tetragonal NpMn$_{2}$Ge$_{2}$ (space group #139) | r2SCAN | size of the spin moment per neptunium atom with spin-orbit interaction included: 3.66 μ_B | size of the spin moment per manganese atom with spin-orbit interaction included: 3.60 μ_B
orthorhombic MgZrRh (space group #62) | r2SCAN | interband contribution to ε$_{2}$ at 0.5 eV: 61 | interband contribution to ε$_{2}$ at 0.75 eV: 36 | interband contribution to ε$_{2}$ at 1 eV: 28 | interband contribution to ε$_{2}$ at 1.25 eV: 25 | interband contribution to ε$_{2}$ at 1.5 eV: 25 | interband contribution to ε$_{2}$ at 2 eV: 17
monoclinic CaLa$_{2}$TiO$_{6}$ (space group #14) | r2SCAN | ratio of bulk modulus to shear modulus: 2.15 | longitudinal wave speed c$_{L}$: 6.57 km s⁻¹ | S-wave velocity V$_{S}$: 3.52 km s⁻¹ | mean acoustic wave velocity: 3.93 km s⁻¹ | θ$_{D}$: 490 K | κ$_{min}$: 1.3 W/m·K
monoclinic MnV$_{2}$S$_{4}$ (space group #12) | r2SCAN | CBM effective mass: 1.50 mₑ